Calculated properties

Crystal; Symmetry; Theory; Average volume per atom [Å^3/atom]
Ca3Y2Hf7In2Te5; I4/mmm; DFT (PBEsol); 25.2
BaLaLuReSiO3; P4/nmm; DFT (r2SCAN); 17.6